Calculated properties

Calculations on Rb2HPO4 (P21) with r²SCAN yield a mean Bader basin volume (Rb) of 26.8 Å³, a mean Bader basin volume (H) of 1.4 Å³, a mean Bader basin volume (P) of 3.0 Å³ and a mean Bader basin volume (O) of 18.5 Å³. Calculations on hexagonal MnNiP (P-62m, no. 189) with r²SCAN yield a mean Bader basin volume (Mn) of 9.9 Å³, a mean Bader basin volume (Ni) of 10.6 Å³ and a mean Bader basin volume (P) of 14.9 Å³. With r2SCAN+rVV10, we obtain for monoclinic SSeSnTl2 (P21/m, no. 11) a mean Bader basin volume (Tl) of 32.4 Å³, a mean Bader basin volume (Sn) of 23.4 Å³, a mean Bader basin volume (Se) of 34.0 Å³ and a mean Bader basin volume (S) of 27.3 Å³. Calculations on Mn3CrSe6 (R3) with r²SCAN yield a mean Bader basin volume (Mn) of 11.4 Å³, a mean Bader basin volume (Cr) of 11.0 Å³ and a mean Bader basin volume (Se) of 27.3 Å³. With r²SCAN, we obtain for orthorhombic CaF3H (Cmce, no. 64) a mean Bader basin volume (Ca) of 11.2 Å³, a mean Bader basin volume (H) of 0.8 Å³ and a mean Bader basin volume (F) of 13.6 Å³. With r2SCAN+rVV10, we obtain for trigonal AuNb2S4 (P3m1, no. 156) a mean Bader basin volume (Au) of 21.1 Å³, a mean Bader basin volume (Nb) of 12.9 Å³ and a mean Bader basin volume (S) of 21.0 Å³. With r2SCAN+U, we obtain for triclinic FeMg3O4 (P-1, no. 2) a mean Bader basin volume (Mg) of 4.5 Å³, a mean Bader basin volume (Fe) of 9.0 Å³ and a mean Bader basin volume (O) of 13.5 Å³. With r2SCAN+U, we obtain for rhombohedral F6NiOs (R-3, no. 148) a mean Bader basin volume (Ni) of 8.7 Å³, a mean Bader basin volume (Os) of 11.8 Å³ and a mean Bader basin volume (F) of 13.0 Å³. Calculations on orthorhombic AgBaPuTe3 (Cmcm, no. 63) with r2SCAN+rVV10 yield a mean Bader basin volume (Ag) of 22.4 Å³, a mean Bader basin volume (Ba) of 28.6 Å³, a mean Bader basin volume (Pu) of 22.8 Å³ and a mean Bader basin volume (Te) of 41.1 Å³. With r2SCAN+rVV10, we obtain for cubic AgBi5Se8 (F-43m, no. 216) a mean Bader basin volume (Ag) of 25.9 Å³, a mean Bader basin volume (Bi) of 25.3 Å³ and a mean Bader basin volume (Se) of 35.3 Å³. With r2SCAN+rVV10, we obtain for monoclinic Br8H2Np (C2/m, no. 12) a mean Bader basin volume (Np) of 17.5 Å³, a mean Bader basin volume (H) of 5.4 Å³ and a mean Bader basin volume (Br) of 37.5 Å³. Calculations on tetragonal B3Ni5 (I4/mcm, no. 140) with r²SCAN yield a mean Bader basin volume (Ni) of 9.2 Å³ and a mean Bader basin volume (B) of 7.1 Å³.